First-principles data

| formula | space group | functional | elastic constant C13 [GPa] | elastic constant C33 [GPa] | elastic constant C44 [GPa] | Poisson's ratio (Hill average) |
|---|---|---|---|---|---|---|
| CaMgBiI | R-3m | rVV10 | 13.04 | 31.01 | 10.89 | 0.270 |